Simulation summary

Within HSE06 hybrid DFT, an O vacancy with one H 2.4 Å away (charge 0; as H on metal; the missing O was bonded to 2 In and 1 Ga; the metals nearest to the vacant site are Ga at 1.7 Å, In at 2.0 Å, In at 2.6 Å, In at 3.1 Å and Ga at 3.5 Å) in amorphous In-Ga oxide (In:Ga = 1:2) (remark: not checked against measurements; a learned potential made the glass) is found to have an energy of charge state q minus the mean energy of states q−1 and q+1 (q is never stable when positive) of 1.09 eV.